DFT results

TaW3 [P4/mmm] / DFT-HSE06 / calculated band gap: 0.0 eV
AsI4Sb3Te4 [No. 8] / HSE06+D3(BJ) / calculated band gap: 1.2 eV
Au2RhTa [No. 123] / r²SCAN+rVV10+SOC / calculated band gap: 0.0 eV
ordered SrSe0.8Te0.2 [No. 71], on the lattice of Ba5Se4Te / GW (G0W0 from HSE06) / calculated band gap: 3.5 eV
Cu2GeSTe3Zn [No. 8] / DFT-HSE06 / calculated band gap: 0.6 eV
ordered ZnSiAs0.5P1.5 [No. 5] / DFT-HSE06 / calculated band gap: 1.9 eV
BrCl3PdTl2 [No. 38] / DFT-r2SCAN / calculated band gap: 1.1 eV
Co3Fe2Sn [No. 164] / HSEsol / calculated band gap: 0.0 eV